Within LDA+SOC, CeFe2Al3 in P6/mmm, No. 191 (remark: not the ground state) is found to have a DOS near EF (about ±0.2 eV) of 1.737 states/eV per atom, a largest local spin magnetic moment μ_spin of 0.874 μ_B and a maximum on-site orbital magnetic moment (absolute value) of 0.081 μ_B.